r²SCAN+rVV10 run on cluster of 3 W atoms on the bare IrO2(110) surface, lowest in energy among the heaped or upright isomers (remark: may include a change of the surface itself; the thin slab distorts) finished: smallest W-W separation within the cluster = 2.43 Å, closest contact with a surface O atom = 2.03 Å, q_B(cluster) = 2.99 e, net Hirshfeld spin moment of the cluster = 1.7 μ_B, adhesion energy from a single-point free-cluster reference at the supported geometry (positive if bound) = 13.24 eV